Calculated properties

crystal	symmetry	theory	remark	result
K2Li4Te3	Pnma	DD-r2SCANH with spin-orbit coupling	-	DD-r²SCANH direct–fundamental gap difference Eg,dir − Eg 0.00 eV
orthorhombic Cs3LiSn4	Pmmn, No. 59	DFT-PBE	-	computed electronic band gap 0.79 eV
orthorhombic WNiBe	Pnma, No. 62	DFT-r2SCAN	-	theoretical density 12.71 g cm⁻³; cohesive energy 5.66 eV atom⁻¹; total DOS at the Fermi energy 0.46 per eV per atom
monoclinic Sb2S3	Cm, No. 8	a learned potential, harmonic, on a structure that the potential relaxed and DFT didn't	-	lowest Γ-point optical phonon frequency from a machine-learned potential (negative if imaginary) 7 cm⁻¹; highest zone-centre mode wavenumber from an ML force field neglecting LO/TO splitting 363 cm⁻¹; lowest vibrational wavenumber among modes that double the unit cell (machine-learned force field, negative when imaginary) -11 cm⁻¹; largest imaginary phonon frequency from a machine-learning potential (given as negative, 0 if none) -11 cm⁻¹; MLIP maximum phonon frequency 366 cm⁻¹
tetragonal WNCl3	P42nm, No. 102	r2SCAN+U+rVV10	-	magnetization M 0.00 μB per atom
tetragonal MnFeO4	I41md, No. 109	r2SCAN+U	-	mean atomic volume 9.6 Å^3/atom
tetragonal LaCuBi2	P4/nmm, No. 129	DFT-r2SCAN	-	theoretical density 9.58 g cm⁻³; formation energy with respect to competing phases 22 meV per atom; cohesive energy 3.73 eV atom⁻¹; total DOS at the Fermi energy 0.34 per eV per atom
hexagonal NaLiCO3	P-62m, No. 189	DFT-r2SCAN	-	E_form -1.94 eV atom⁻¹
triclinic Cu2AsP3	P-1, No. 2	DFT-HSE06	-	computed Eg^dir 1.34 eV
monoclinic C2H2NI	Cm, No. 8	r2SCAN+D4	-	theoretical density 2.83 g cm⁻³; formation energy with respect to competing phases 288 meV per atom
tetragonal CuAl3As2Se2	P-4m2, No. 115	DFT-HSE06	-	computed electronic band gap 2.03 eV
tetragonal RbAg2EuTe4	P4mm, No. 99	r2SCAN+rVV10	the magnetic order is undecided	site magnetic moment (max.) 6.82 μB; magnetisation μ0M 0.33 T; absolute spin polarisation at the Fermi level 82 %; energy gain of the FM state over the most stable alternative spin configuration 0.0 meV per magnetic atom